Q: What does LAK ΔSCF on r2SCAN geometries give for amorphous In2O3 (defect-free, quenched sample 6) (remark: such values missed their lab check; a learned potential made the glass)?
A: The change in the mean O 1s − In 3d binding energy difference relative to crystalline In2O3 is -0.11 eV.

Task: estimate the r2SCAN ΔSCF result for the amorphous oxide of In and Zn in the atomic ratio 1:1 (defect-free, quenched sample 7) (remark: such values missed their lab check; a learned potential made the glass).
Answer: change in the mean O 1s − In 3d binding energy difference relative to crystalline In2O3 -0.10 eV and change in the mean O 1s − Zn 2p binding energy difference relative to crystalline ZnO -0.48 eV

Q: What does LAK ΔSCF on r2SCAN geometries give for a-InGaZnO (In:Ga:Zn = 3:1:1) (defect-free, quenched sample 6) (remark: such values missed their lab check; a learned potential made the glass)?
A: The change in the mean O 1s − In 3d binding energy difference relative to crystalline In2O3 is -0.01 eV, the Δ[EB(O 1s) − EB(Ga 2p)] (mean binding energies, relative to crystalline β-Ga2O3) is -0.38 eV and the change in the mean O 1s − Zn 2p binding energy difference relative to crystalline ZnO is -0.34 eV.